Relaxed structures from a DFT study of the etch step (*Ge)(*Si)GeF2 + HF(g) + H2O(g) → (*Ge)GeF3 + *SiH + H2O(g) (HF breaking the Ge-Si back bond, with H2O as the proton's relay; once the site has reacted with 1 HF) on Si0.5Ge0.5(100)-(2×1), with one H on each dimer atom

They can include metastable forms, forms that only their symmetry keeps from distorting, and reference structures, such as a clean host or a free molecule. Many lattices were held, and may come from another functional. Learned potentials proposed many of the starting structures, and made any amorphous part.

A slab (3 F, 28 Ge, 27 H, 1 O and 28 Si atoms), relaxed in r2SCAN+rVV10 with the first 32 atoms held:
87
Lattice="11.0667 0 0 0 11.0667 0 0 0 25" pbc="T T F"
H 3.598 0.842 6.015
H 9.121 0.841 6.005
H 4.704 1.916 6.021
H 10.257 1.954 6.036
H 0.807 3.582 6.037
H 6.372 3.599 6.016
H 1.93 4.685 6.029
H 7.483 4.721 6.046
H 9.133 6.326 6.044
H 3.584 6.371 6
H 4.724 7.489 6.036
H 10.237 7.505 6.044
H 0.831 9.102 6.049
H 6.342 9.119 6.042
H 1.928 10.234 6.016
H 7.467 10.225 6.018
Ge 2.767 0 6.959
Ge 8.3 0 6.959
Si 0 2.767 6.959
Ge 5.533 2.767 6.959
Ge 2.767 5.533 6.959
Si 8.3 5.533 6.959
Si 0 8.3 6.959
Si 5.533 8.3 6.959
Si 1.383 1.383 8.343
Ge 6.917 1.383 8.343
Si 4.15 4.15 8.343
Ge 9.683 4.15 8.343
Si 1.383 6.917 8.343
Si 6.917 6.917 8.343
Ge 4.15 9.683 8.343
Ge 9.683 9.683 8.343
Si 2.732 2.789 9.668
Si 0.047 5.532 9.703
Ge 5.539 5.533 9.727
Ge 2.76 8.278 9.746
Si 8.271 8.295 9.689
Si 5.531 11.053 9.725
Ge 11.057 0.047 9.768
Ge 8.329 2.739 9.793
Ge 4.095 1.372 11.036
Ge 9.685 6.925 11.032
Si 1.368 4.12 11.081
Si 6.935 4.164 11.074
Si 1.401 9.704 11.059
Ge 6.911 9.666 11.141
Si 9.694 1.384 11.243
Ge 4.184 6.937 11.231
Ge 5.539 2.771 12.389
Si 8.282 5.548 12.372
Ge 0.015 8.379 12.431
Si 2.712 11.036 12.421
Si 0.039 2.78 12.524
Ge 2.756 5.448 12.553
Si 5.592 8.318 12.648
Ge 8.3 11.03 12.65
Si 1.397 1.336 13.823
Ge 9.636 4.208 13.83
Si 4.171 9.833 13.834
Si 7.017 6.836 13.883
Ge 1.27 6.863 13.872
Ge 6.806 1.422 13.972
Ge 4.226 4.089 13.955
Si 9.748 9.624 13.968
Ge 3.201 2.224 15.141
Si 6.079 5.067 15.124
Si 10.545 5.976 15.146
Ge 2.822 8.291 15.059
Si 10.947 0.162 15.195
Si 4.945 0.523 15.188
Ge 7.785 3.314 15.156
Ge 8.858 7.731 15.162
H 9.937 1.173 15.627
F 6.91 9.724 15.682
F 4 7.188 15.861
H 6.484 9.202 16.41
H 0.541 10.697 16.409
H 5.79 5.417 16.545
H 10.936 5.564 16.524
F 2.171 8.964 16.54
H 5.157 0.19 16.618
H 2.761 2.593 16.576
H 8.211 3 16.608
H 8.538 7.983 16.651
H 5.11 7.865 16.969
O 5.804 8.389 17.42
H 6.407 7.748 17.813

A slab (3 F, 28 Ge, 27 H, 1 O and 28 Si atoms), relaxed in r2SCAN+rVV10 with the first 32 atoms held:
87
Lattice="11.0667 0 0 0 11.0667 0 0 0 25" pbc="T T F"
H 3.598 0.842 6.015
H 9.121 0.841 6.005
H 4.704 1.916 6.021
H 10.257 1.954 6.036
H 0.807 3.582 6.037
H 6.372 3.599 6.016
H 1.93 4.685 6.029
H 7.483 4.721 6.046
H 9.133 6.326 6.044
H 3.584 6.371 6
H 4.724 7.489 6.036
H 10.237 7.505 6.044
H 0.831 9.102 6.049
H 6.342 9.119 6.042
H 1.928 10.234 6.016
H 7.467 10.225 6.018
Ge 2.767 0 6.959
Ge 8.3 0 6.959
Si 0 2.767 6.959
Ge 5.533 2.767 6.959
Ge 2.767 5.533 6.959
Si 8.3 5.533 6.959
Si 0 8.3 6.959
Si 5.533 8.3 6.959
Si 1.383 1.383 8.343
Ge 6.917 1.383 8.343
Si 4.15 4.15 8.343
Ge 9.683 4.15 8.343
Si 1.383 6.917 8.343
Si 6.917 6.917 8.343
Ge 4.15 9.683 8.343
Ge 9.683 9.683 8.343
Si 2.723 2.811 9.672
Si 0.051 5.531 9.713
Ge 5.521 5.536 9.72
Ge 2.751 8.275 9.749
Si 8.292 8.287 9.689
Si 5.539 11.05 9.716
Ge 11.057 0.04 9.767
Ge 8.328 2.741 9.791
Ge 4.097 1.384 11.002
Si 1.367 4.143 11.123
Si 6.924 4.171 11.055
Ge 9.704 6.919 11.059
Si 1.403 9.705 11.068
Ge 6.927 9.657 11.119
Si 9.708 1.391 11.235
Ge 4.168 6.931 11.235
Ge 5.525 2.778 12.365
Si 8.252 5.55 12.361
Si 2.741 11.051 12.384
Si 0.041 2.775 12.545
Ge 0.024 8.399 12.481
Ge 2.758 5.471 12.639
Si 5.604 8.305 12.6
Ge 8.308 11.036 12.621
Si 4.172 9.779 13.748
Si 1.419 1.311 13.82
Ge 9.57 4.173 13.8
Ge 6.787 1.401 13.926
Si 6.977 6.831 13.872
Ge 4.227 4.051 13.982
Ge 1.191 6.845 13.979
Si 9.711 9.626 13.977
H 3.229 8.869 14.441
Si 4.956 0.435 15.127
Ge 7.753 3.268 15.148
Si 6.074 5.047 15.127
Si 11.058 0.039 15.198
Ge 3.225 2.164 15.169
Si 10.394 5.931 15.157
Ge 8.762 7.754 15.183
H 10.173 0.992 15.929
Ge 2.081 7.729 16.128
H 0.81 10.382 16.206
O 5.514 8.207 16.338
H 5.335 0.028 16.508
H 5.76 5.406 16.537
H 10.764 5.449 16.512
H 2.806 2.516 16.611
H 8.2 2.939 16.588
H 8.359 8.101 16.622
H 5.077 7.406 16.659
H 4.947 8.91 16.679
F 3.175 6.511 16.762
F 2.872 9.16 16.766
F 0.755 7.713 17.26

A slab (3 F, 28 Ge, 27 H, 1 O and 28 Si atoms), relaxed in r2SCAN+rVV10 with the first 32 atoms held:
87
Lattice="11.0667 0 0 0 11.0667 0 0 0 25" pbc="T T F"
H 3.598 0.842 6.015
H 9.121 0.841 6.005
H 4.704 1.916 6.021
H 10.257 1.954 6.036
H 0.807 3.582 6.037
H 6.372 3.599 6.016
H 1.93 4.685 6.029
H 7.483 4.721 6.046
H 9.133 6.326 6.044
H 3.584 6.371 6
H 4.724 7.489 6.036
H 10.237 7.505 6.044
H 0.831 9.102 6.049
H 6.342 9.119 6.042
H 1.928 10.234 6.016
H 7.467 10.225 6.018
Ge 2.767 0 6.959
Ge 8.3 0 6.959
Si 0 2.767 6.959
Ge 5.533 2.767 6.959
Ge 2.767 5.533 6.959
Si 8.3 5.533 6.959
Si 0 8.3 6.959
Si 5.533 8.3 6.959
Si 1.383 1.383 8.343
Ge 6.917 1.383 8.343
Si 4.15 4.15 8.343
Ge 9.683 4.15 8.343
Si 1.383 6.917 8.343
Si 6.917 6.917 8.343
Ge 4.15 9.683 8.343
Ge 9.683 9.683 8.343
Si 2.729 2.794 9.671
Si 0.051 5.527 9.707
Ge 5.534 5.532 9.731
Ge 2.755 8.275 9.747
Si 8.279 8.289 9.685
Si 5.532 11.053 9.719
Ge 11.06 0.05 9.768
Ge 8.33 2.746 9.792
Ge 4.099 1.376 11.026
Ge 9.693 6.921 11.034
Si 1.37 4.121 11.101
Si 6.937 4.167 11.076
Si 1.398 9.701 11.061
Ge 6.912 9.659 11.124
Si 9.715 1.409 11.239
Ge 4.152 6.911 11.236
Ge 5.526 2.784 12.386
Si 8.286 5.549 12.374
Ge 0.028 8.364 12.44
Si 2.716 11.044 12.406
Si 0.051 2.795 12.565
Ge 2.731 5.433 12.612
Si 5.577 8.297 12.609
Ge 8.313 11.046 12.599
Si 1.427 1.327 13.846
Si 4.177 9.821 13.788
Ge 6.836 1.428 13.924
Ge 9.637 4.24 13.867
Si 6.983 6.827 13.857
Ge 1.247 6.87 13.945
Si 9.733 9.643 13.921
Ge 4.222 4.06 14
Si 5.013 0.468 15.137
Si 6.081 5.059 15.135
Ge 8.766 7.805 15.134
Ge 2.908 8.251 15.056
Si 11.028 0.065 15.188
Ge 3.252 2.164 15.192
Ge 7.787 3.304 15.158
Si 10.468 6.052 15.206
F 4.225 7.19 15.628
H 10.103 1.023 15.862
H 0.73 10.421 16.243
F 2.222 5.008 16.262
H 5.375 -0.001 16.505
H 2.85 2.441 16.65
H 8.201 2.949 16.604
H 5.825 5.409 16.561
H 10.757 5.68 16.613
H 8.324 8.183 16.565
F 2.422 8.765 16.687
H 2.553 5.527 17.025
H 4.015 6.569 17.666
H 2.719 7.282 17.963
O 3.155 6.424 18.087

A slab (3 F, 28 Ge, 27 H, 1 O and 28 Si atoms), relaxed in r2SCAN+rVV10 with the first 32 atoms held:
87
Lattice="11.0667 0 0 0 11.0667 0 0 0 25" pbc="T T F"
H 3.598 0.842 6.015
H 9.121 0.841 6.005
H 4.704 1.916 6.021
H 10.257 1.954 6.036
H 0.807 3.582 6.037
H 6.372 3.599 6.016
H 1.93 4.685 6.029
H 7.483 4.721 6.046
H 9.133 6.326 6.044
H 3.584 6.371 6
H 4.724 7.489 6.036
H 10.237 7.505 6.044
H 0.831 9.102 6.049
H 6.342 9.119 6.042
H 1.928 10.234 6.016
H 7.467 10.225 6.018
Ge 2.767 0 6.959
Ge 8.3 0 6.959
Si 0 2.767 6.959
Ge 5.533 2.767 6.959
Ge 2.767 5.533 6.959
Si 8.3 5.533 6.959
Si 0 8.3 6.959
Si 5.533 8.3 6.959
Si 1.383 1.383 8.343
Ge 6.917 1.383 8.343
Si 4.15 4.15 8.343
Ge 9.683 4.15 8.343
Si 1.383 6.917 8.343
Si 6.917 6.917 8.343
Ge 4.15 9.683 8.343
Ge 9.683 9.683 8.343
Si 2.733 2.788 9.675
Si 0.054 5.528 9.702
Ge 5.535 5.531 9.731
Ge 2.756 8.274 9.745
Si 8.273 8.295 9.685
Si 5.529 11.058 9.722
Ge 11.059 0.05 9.77
Ge 8.326 2.743 9.792
Ge 4.095 1.368 11.047
Ge 9.689 6.92 11.021
Si 1.372 4.122 11.094
Si 6.93 4.161 11.079
Si 1.402 9.701 11.06
Ge 6.908 9.669 11.128
Si 9.704 1.403 11.241
Ge 4.162 6.92 11.234
Ge 5.524 2.782 12.408
Si 8.293 5.544 12.359
Ge 0.007 8.377 12.424
Si 2.724 11.013 12.431
Si 0.049 2.789 12.544
Ge 2.74 5.44 12.597
Si 5.582 8.308 12.615
Ge 8.298 11.049 12.623
Si 1.417 1.323 13.824
Si 7.003 6.833 13.833
Si 4.183 9.792 13.849
Ge 9.628 4.217 13.851
Ge 1.245 6.885 13.903
Si 9.736 9.645 13.94
Ge 6.818 1.433 13.968
Ge 4.227 4.083 14.015
Si 6.105 5.093 15.134
Ge 8.782 7.791 15.141
Ge 2.83 8.265 15.109
Si 10.95 0.159 15.181
Si 4.984 0.484 15.189
Ge 3.217 2.18 15.182
Ge 7.78 3.321 15.178
Si 10.485 6.03 15.164
H 9.949 1.178 15.619
F 3.931 7.101 15.912
H 0.527 10.671 16.395
H 5.91 5.559 16.526
H 5.332 0.041 16.565
H 2.703 2.482 16.603
H 8.217 2.993 16.619
H 10.859 5.638 16.553
H 8.339 8.141 16.578
F 2.174 8.968 16.572
H 3.734 5.811 17.192
F 5.214 3.114 17.342
H 4.623 3.85 17.548
O 3.673 5.068 17.818
H 2.736 4.876 17.923

A slab (3 F, 28 Ge, 27 H, 1 O and 28 Si atoms), relaxed in r2SCAN+rVV10 with the first 32 atoms held:
87
Lattice="11.0667 0 0 0 11.0667 0 0 0 25" pbc="T T F"
H 3.598 0.842 6.015
H 9.121 0.841 6.005
H 4.704 1.916 6.021
H 10.257 1.954 6.036
H 0.807 3.582 6.037
H 6.372 3.599 6.016
H 1.93 4.685 6.029
H 7.483 4.721 6.046
H 9.133 6.326 6.044
H 3.584 6.371 6
H 4.724 7.489 6.036
H 10.237 7.505 6.044
H 0.831 9.102 6.049
H 6.342 9.119 6.042
H 1.928 10.234 6.016
H 7.467 10.225 6.018
Ge 2.767 0 6.959
Ge 8.3 0 6.959
Si 0 2.767 6.959
Ge 5.533 2.767 6.959
Ge 2.767 5.533 6.959
Si 8.3 5.533 6.959
Si 0 8.3 6.959
Si 5.533 8.3 6.959
Si 1.383 1.383 8.343
Ge 6.917 1.383 8.343
Si 4.15 4.15 8.343
Ge 9.683 4.15 8.343
Si 1.383 6.917 8.343
Si 6.917 6.917 8.343
Ge 4.15 9.683 8.343
Ge 9.683 9.683 8.343
Si 2.729 2.795 9.671
Si 0.051 5.527 9.707
Ge 5.532 5.533 9.732
Ge 2.755 8.275 9.746
Si 8.278 8.29 9.685
Si 5.532 11.053 9.718
Ge 11.06 0.05 9.768
Ge 8.33 2.746 9.791
Ge 4.1 1.377 11.026
Ge 9.693 6.922 11.034
Si 1.37 4.123 11.102
Si 6.937 4.168 11.075
Si 1.398 9.702 11.06
Ge 6.91 9.66 11.124
Si 9.715 1.411 11.24
Ge 4.149 6.911 11.237
Ge 5.527 2.786 12.386
Si 8.285 5.55 12.373
Ge 0.028 8.365 12.438
Si 2.716 11.046 12.405
Si 0.05 2.797 12.566
Ge 2.73 5.435 12.615
Si 5.575 8.297 12.608
Ge 8.312 11.048 12.598
Si 1.427 1.329 13.844
Si 4.176 9.823 13.789
Ge 6.836 1.43 13.925
Ge 9.637 4.242 13.868
Si 6.982 6.828 13.855
Ge 1.245 6.873 13.948
Si 9.733 9.644 13.916
Ge 4.222 4.06 14
Si 5.013 0.469 15.137
Si 6.082 5.06 15.134
Ge 8.766 7.807 15.128
Ge 2.908 8.251 15.059
Si 11.038 0.054 15.185
Ge 3.251 2.164 15.191
Ge 7.787 3.305 15.158
Si 10.466 6.054 15.206
F 4.224 7.177 15.607
H 10.123 1.001 15.887
F 2.207 4.998 16.239
H 0.756 10.395 16.218
H 5.373 0.002 16.506
H 2.85 2.44 16.648
H 8.204 2.951 16.603
H 5.826 5.412 16.559
H 10.751 5.683 16.615
H 8.326 8.188 16.559
F 2.444 8.744 16.705
H 2.544 5.514 17.004
H 4.034 6.493 17.69
H 2.754 7.267 17.911
O 3.148 6.392 18.067

A slab (3 F, 28 Ge, 27 H, 1 O and 28 Si atoms), relaxed in r2SCAN+rVV10 with the first 32 atoms held:
87
Lattice="11.0667 0 0 0 11.0667 0 0 0 25" pbc="T T F"
H 3.598 0.842 6.015
H 9.121 0.841 6.005
H 4.704 1.916 6.021
H 10.257 1.954 6.036
H 0.807 3.582 6.037
H 6.372 3.599 6.016
H 1.93 4.685 6.029
H 7.483 4.721 6.046
H 9.133 6.326 6.044
H 3.584 6.371 6
H 4.724 7.489 6.036
H 10.237 7.505 6.044
H 0.831 9.102 6.049
H 6.342 9.119 6.042
H 1.928 10.234 6.016
H 7.467 10.225 6.018
Ge 2.767 0 6.959
Ge 8.3 0 6.959
Si 0 2.767 6.959
Ge 5.533 2.767 6.959
Ge 2.767 5.533 6.959
Si 8.3 5.533 6.959
Si 0 8.3 6.959
Si 5.533 8.3 6.959
Si 1.383 1.383 8.343
Ge 6.917 1.383 8.343
Si 4.15 4.15 8.343
Ge 9.683 4.15 8.343
Si 1.383 6.917 8.343
Si 6.917 6.917 8.343
Ge 4.15 9.683 8.343
Ge 9.683 9.683 8.343
Si 2.731 2.79 9.668
Si 0.046 5.532 9.703
Ge 5.54 5.533 9.727
Ge 2.76 8.278 9.746
Si 8.271 8.296 9.688
Si 5.531 11.053 9.725
Ge 11.057 0.048 9.768
Ge 8.329 2.739 9.793
Ge 4.094 1.373 11.035
Ge 9.685 6.927 11.032
Si 1.369 4.122 11.082
Si 6.937 4.165 11.073
Si 1.401 9.704 11.058
Ge 6.912 9.667 11.141
Si 9.694 1.385 11.243
Ge 4.185 6.937 11.23
Ge 5.538 2.774 12.388
Si 8.282 5.549 12.373
Ge 0.014 8.381 12.43
Si 2.713 11.037 12.421
Si 0.04 2.781 12.524
Ge 2.756 5.451 12.553
Si 5.593 8.318 12.648
Ge 8.3 11.031 12.65
Si 1.398 1.337 13.824
Ge 9.637 4.209 13.831
Si 4.175 9.835 13.833
Si 7.019 6.838 13.884
Ge 1.271 6.866 13.87
Ge 6.807 1.427 13.97
Ge 4.227 4.093 13.954
Si 9.748 9.626 13.968
Ge 3.201 2.228 15.14
Si 6.079 5.07 15.126
Si 10.549 5.977 15.144
Ge 2.814 8.303 15.054
Si 10.937 0.173 15.193
Si 4.946 0.528 15.185
Ge 7.785 3.316 15.157
Ge 8.862 7.732 15.163
H 9.921 1.189 15.596
F 6.922 9.739 15.682
F 3.978 7.202 15.88
H 6.492 9.208 16.402
H 0.513 10.726 16.424
H 5.789 5.422 16.546
H 10.94 5.565 16.522
F 2.145 8.997 16.517
H 5.158 0.191 16.614
H 2.763 2.596 16.576
H 8.211 2.999 16.608
H 8.544 7.984 16.651
H 5.102 7.885 16.961
O 5.815 8.387 17.409
H 6.418 7.723 17.76

A slab (3 F, 28 Ge, 25 H and 28 Si atoms), relaxed in r2SCAN+rVV10 with the first 32 atoms held:
84
Lattice="11.0667 0 0 0 11.0667 0 0 0 25" pbc="T T F"
H 3.598 0.842 6.015
H 9.121 0.841 6.005
H 4.704 1.916 6.021
H 10.257 1.954 6.036
H 0.807 3.582 6.037
H 6.372 3.599 6.016
H 1.93 4.685 6.029
H 7.483 4.721 6.046
H 9.133 6.326 6.044
H 3.584 6.371 6
H 4.724 7.489 6.036
H 10.237 7.505 6.044
H 0.831 9.102 6.049
H 6.342 9.119 6.042
H 1.928 10.234 6.016
H 7.467 10.225 6.018
Ge 2.767 0 6.959
Ge 8.3 0 6.959
Si 0 2.767 6.959
Ge 5.533 2.767 6.959
Ge 2.767 5.533 6.959
Si 8.3 5.533 6.959
Si 0 8.3 6.959
Si 5.533 8.3 6.959
Si 1.383 1.383 8.343
Ge 6.917 1.383 8.343
Si 4.15 4.15 8.343
Ge 9.683 4.15 8.343
Si 1.383 6.917 8.343
Si 6.917 6.917 8.343
Ge 4.15 9.683 8.343
Ge 9.683 9.683 8.343
Si 2.723 2.811 9.674
Si 0.054 5.528 9.714
Ge 5.52 5.533 9.721
Ge 2.752 8.272 9.749
Si 8.296 8.286 9.686
Si 5.535 11.054 9.716
Ge 11.057 0.041 9.767
Ge 8.329 2.741 9.791
Ge 4.097 1.387 11.008
Si 1.372 4.143 11.129
Si 6.919 4.163 11.056
Ge 9.707 6.919 11.057
Si 1.401 9.702 11.067
Ge 6.936 9.664 11.106
Si 9.711 1.395 11.236
Ge 4.16 6.921 11.237
Si 8.261 5.538 12.349
Ge 5.52 2.78 12.381
Si 2.735 11.05 12.383
Ge 0.026 8.395 12.484
Si 0.047 2.773 12.552
Si 5.612 8.304 12.57
Ge 8.304 11.046 12.617
Ge 2.749 5.469 12.656
Si 4.184 9.776 13.722
Si 1.422 1.305 13.835
Ge 9.569 4.171 13.806
Si 6.976 6.819 13.843
Ge 6.782 1.398 13.936
Ge 4.224 4.051 14.006
Ge 1.19 6.854 13.997
Si 9.709 9.637 13.965
H 3.271 8.815 14.388
Si 4.964 0.403 15.139
Si 6.07 5.064 15.144
Si 11.039 0.048 15.207
Ge 3.239 2.143 15.185
Ge 7.745 3.277 15.151
Si 10.387 5.937 15.16
Ge 8.754 7.763 15.153
H 10.138 1.016 15.898
Ge 2.211 7.715 16.081
H 0.752 10.394 16.245
H 10.721 5.476 16.53
F 3.512 6.62 16.464
H 5.35 11.031 16.507
H 2.815 2.484 16.628
H 8.203 2.948 16.588
H 5.805 5.459 16.55
H 8.309 8.114 16.587
F 2.87 9.225 16.648
F 1.06 7.468 17.363

A slab (3 F, 28 Ge, 25 H and 28 Si atoms), relaxed in r2SCAN+rVV10 with the first 32 atoms held:
84
Lattice="11.0667 0 0 0 11.0667 0 0 0 25" pbc="T T F"
H 3.598 0.842 6.015
H 9.121 0.841 6.005
H 4.704 1.916 6.021
H 10.257 1.954 6.036
H 0.807 3.582 6.037
H 6.372 3.599 6.016
H 1.93 4.685 6.029
H 7.483 4.721 6.046
H 9.133 6.326 6.044
H 3.584 6.371 6
H 4.724 7.489 6.036
H 10.237 7.505 6.044
H 0.831 9.102 6.049
H 6.342 9.119 6.042
H 1.928 10.234 6.016
H 7.467 10.225 6.018
Ge 2.767 0 6.959
Ge 8.3 0 6.959
Si 0 2.767 6.959
Ge 5.533 2.767 6.959
Ge 2.767 5.533 6.959
Si 8.3 5.533 6.959
Si 0 8.3 6.959
Si 5.533 8.3 6.959
Si 1.383 1.383 8.343
Ge 6.917 1.383 8.343
Si 4.15 4.15 8.343
Ge 9.683 4.15 8.343
Si 1.383 6.917 8.343
Si 6.917 6.917 8.343
Ge 4.15 9.683 8.343
Ge 9.683 9.683 8.343
Si 2.727 2.801 9.655
Si 0.049 5.531 9.711
Ge 5.526 5.536 9.724
Ge 2.753 8.276 9.746
Si 8.283 8.29 9.706
Si 5.541 11.049 9.719
Ge 11.055 0.045 9.766
Ge 8.329 2.743 9.792
Ge 4.117 1.406 10.992
Si 1.355 4.105 11.088
Si 6.939 4.179 11.063
Ge 9.721 6.933 11.07
Si 1.42 9.726 11.06
Si 9.701 1.391 11.239
Ge 4.151 6.915 11.233
Ge 6.895 9.646 11.152
Si 2.748 0.028 12.364
Ge 5.543 2.785 12.375
Si 8.271 5.559 12.372
Ge 0.062 8.416 12.482
Si 0.031 2.778 12.553
Ge 2.743 5.402 12.577
Si 5.539 8.296 12.645
Ge 8.307 11.033 12.625
Si 1.429 1.329 13.82
Ge 9.574 4.181 13.836
Si 4.105 9.82 13.781
Ge 6.797 1.401 13.936
Ge 1.221 6.787 13.908
Si 6.97 6.826 13.869
Ge 4.234 4.056 13.984
Si 9.74 9.645 13.971
H 3.03 9.122 14.543
Si 4.963 0.447 15.14
Ge 8.771 7.774 15.147
Si 0.067 0.001 15.207
Ge 3.233 2.18 15.178
Ge 7.743 3.274 15.164
Si 6.07 5.061 15.152
Si 10.424 5.969 15.153
F 4.363 7.478 15.782
Ge 2.635 7.201 15.854
H 10.297 0.915 16.037
H 0.936 10.27 16.112
H 5.336 0.007 16.512
H 10.821 5.595 16.537
H 2.804 2.531 16.615
H 8.197 2.936 16.601
H 5.787 5.412 16.566
H 8.353 8.124 16.589
F 2.664 5.648 16.652
F 2.148 8.278 17.12
